Cd2ZnTe3 [I-4m2]
functional: PET-OMAD-S (machine-learned potential)
remark: without LO-TO splitting
highest optical phonon frequency at Γ: 177 cm-1

PtCd [P4/mmm]
functional: PBEsol
remark: without LO-TO splitting
highest optical phonon frequency at Γ: 177 cm-1

Na₂Te [Fm3̄m], under 1.5 GPa
functional: PBEsol
remark: without LO-TO splitting
highest optical phonon frequency at Γ: 164 cm-1

HfNbN [P4/nmm]
functional: PBEsol
remark: without LO-TO splitting
highest optical phonon frequency at Γ: 549 cm-1